Computed values

r²SCAN+rVV10 predicts that an unsupported (001) nanosheet comprising 6 cationic layers of m-ZrO2 (P21/c) (HF coverage of 2 per 27 Å² on each side) (remark: not checked against measurements; sensitive to the arrangement of H) has an absolute electrostatic potential energy difference between the vacuum regions on either side of the slab of 0.00 eV and a change in ionization potential relative to the bare film (from the bulk VBM, averaged over both surfaces) of -0.27 eV.